ordered SnTe0.25S0.75 (Pm, #6) | r2SCAN+rVV10 | heat of formation: -0.43 eV atom⁻¹